DFT results

formula  symmetry  theory  lowest zone-center optical phonon frequency (negative if imaginary) [1/cm]
MgAuP  P4/nmm  PBEsol  -106.4
monoclinic Cu2InGaSe2Te2  C2  PET-OMAD-S (machine-learned potential)  50.77